[r2SCAN] Pd4InSn in No. 12: formation energy = -0.47 eV/atom
[r2SCAN+rVV10] ordered SrTe0.75S0.25 in No. 13: distance to the next valence band = 0.01 eV
[r2SCAN] Pd3Pt4Zn in C2/m: nearest neighbours (Pt–Zn) = 2.68 Å, nearest neighbours (Pd–Pd) = 2.73 Å, nearest neighbours (Pd–Zn) = 2.74 Å, nearest neighbours (Pt–Pt) = 2.74 Å
[r2SCAN] TaPtCu in No. 44: colour CIELAB (L*) = 75, colour CIELAB (a*) = 3, colour CIELAB (b*) = 0.00, colour CIELAB (C*) = 3